DFT results

Q: What does PBEsol on rescaled r2SCAN geometries give for a free-standing 1.86 nm thick (111) film of Cu [Fm-3m] (9 atomic layers, with 9 H atoms/nm² adsorbed in an ordered layer on the top face, 300 K, current along [10-1]) (remark: not checked against measurements)?
A: The G_ball/W is 19.4 G₀/nm, the G_ballistic/A is 0.810 ×10¹⁵ S/m², the area-normalized ballistic conductance relative to bulk is 0.684, the (σ/τ)/(σ/τ)_bulk at equal constant τ is 0.509 and the ballistic conductance normalized to the clean-film value in the same crystallographic direction is 0.677.

Q: What does DD-r2SCAN give for a P-for-C substitution paired with a missing Si atom in 4H-silicon carbide (on the hexagonal site of C and the quasi-cubic site of Si, magnetic moment 1 μB at charge -2 and 0 μB at charge -3, metastable configuration at charge -3) (remark: the same atoms are lower as another defect)?
A: The mass-weighted displacement ΔQ between charge states -2 and -3 is 1.08 amu^½ Å and the max. atomic displacement, -2/-3 is 0.13 Å.